{"compound": "Lu3SnC (lutetium tin carbide)", "space_group": "Pm-3m, cubic", "system": "(110) surface", "method": "r²SCAN+rVV10", "workfunction [eV]": 3.01}
{"compound": "Pt-In compound PtIn", "space_group": "C2/m, monoclinic", "system": "(101) surface", "method": "r²SCAN", "workfunction [eV]": 4.60}
{"compound": "La4Mg", "space_group": "I4/mmm", "system": "(110) surface", "method": "r²SCAN", "workfunction [eV]": 2.94}
{"compound": "Sc-Mg compound ScMg2", "space_group": "Cmcm, orthorhombic", "system": "(001) surface", "method": "r²SCAN", "workfunction [eV]": 3.81}
{"compound": "ZrWSi", "space_group": "Pnma", "system": "(001) surface", "method": "r²SCAN", "workfunction [eV]": 4.15}
{"compound": "Ni5Ge3", "space_group": "C2/c", "system": "(010) surface, no spin", "method": "r²SCAN", "workfunction [eV]": 4.78}
{"compound": "Ba4InI3 (barium indium iodide)", "space_group": "P2/c, monoclinic", "system": "(20-1) surface", "method": "r²SCAN+rVV10", "workfunction [eV]": 2.48}
{"compound": "Ti-Ta-Re compound TiTaRe2", "space_group": "Fm-3m, cubic", "system": "(110) surface", "method": "r²SCAN+rVV10", "workfunction [eV]": 4.79}